Calculations on B substituting for Si (site 11 of 11) in Ge5Si11 (Cm) (1 in 22) with r2SCAN meta-GGA yield a substitution energy of 1.0 eV. Calculations on copper-site nickel (NiCu) in A-site-ordered perovskite Cu₃Fe₄LuO₁₂ (1 out of 6) with r2SCAN meta-GGA (remark: doubtful) yield a density of states within about 0.4 eV of the Fermi level of 0.256 states/eV per atom, a spin polarisation near the Fermi level of 20.83 %, a net spin moment of the cell of 28.87 μB and a largest spin moment on one atom of 3.494 μB.